Formula & Symmetry & Method & ε$_2$ at 0.5 eV excluding the intraband (Drude) term & ε$_2$ at 0.75 eV excluding the intraband (Drude) term & ε$_2$ at 1 eV excluding the intraband (Drude) term & ε$_2$ at 1.25 eV excluding the intraband (Drude) term & ε$_2$ at 1.5 eV excluding the intraband (Drude) term & ε$_2$ at 2 eV excluding the intraband (Drude) term \\
\hline
orthorhombic Sr$_3$Rh intermetallic & Cmcm & r2SCAN+rVV10 & 35 & 32 & 23 & 17 & 17 & 11 \\